Calculated properties

monoclinic In2BiSbTe6 (No. 8), shear strain of +2.25% between the [100] and [010] directions
functional: r²SCAN+D3(BJ)
mean nearest-neighbour distance: 2.957 Å
shortest In–neighbor distance in the first coordination shell: 2.918 Å
distance from indium to the furthest atom in its first coordination sphere: 3.116 Å

CdSnSb2 (I-42d), +2.4% biaxial strain in the (100) plane
functional: r²SCAN+rVV10
E_strain: 6.411 meV/atom
direction-averaged in-plane stress σ_ip (positive for tension): 1.226 GPa

CdZnSe2 (P-4m2), -1% biaxial strain in the (001) plane
functional: PBEsol
E_strain: 1.084 meV/atom
direction-averaged in-plane stress σ_ip (positive for tension): -0.596 GPa

trigonal ZrSSe (No. 164), in the unit cell of PtSSe
functional: r²SCAN+D3(BJ)
mean nearest-neighbour distance: 2.540 Å
mean Zr-site bond distance (CN = 6): 2.562 Å

triclinic TiTeSe2S2 (No. 2), (100) in-plane biaxial strain of +1.2%
functional: r²SCAN+D3(BJ)
volume per atom: 24.0 Å^3/atom

tetragonal Co2IrGeSi2 (No. 99)
functional: PBEsol
remark: without LO-TO splitting
highest-frequency Γ mode without LO–TO splitting: 392 cm^-1

LiZn2GaPb (I-4m2), on the lattice of LiZn2GaAl
functional: r2SCAN
density of states N(E) averaged over approximately E_F ± 0.2 eV: 0.171 states/eV per atom

YIr (P63/mmc), on the lattice of LaIr
functional: r2SCAN
mean Fermi speed: 3.005 10⁵ m/s

monoclinic Hg3SbAs2P3 (No. 8)
functional: rVV10
ω_max(Γ) of the simulation cell: 379.5 cm^-1
formation energy referenced to the R3m phases of HgAsP and HgSbP: 2.575 meV/atom

tetragonal CaSrF4 (No. 123)
functional: GLLB-SC
computed lowest direct band-gap energy E_dir: 12.78 eV

monoclinic GaB3As2BiSb (No. 8)
functional: LDA
density of states N(E) averaged over approximately E_F ± 0.2 eV: 0.087 states/eV per atom

orthorhombic Co10SiGe (No. 44)
functional: PBEsol+DMFT
maximum PM-phase persistent d-shell moment: 0.626 Bohr magnetons
largest instantaneous d-shell magnetic moment: 1.544 Bohr magnetons
quasiparticle mass enhancement 1/Z: 2.005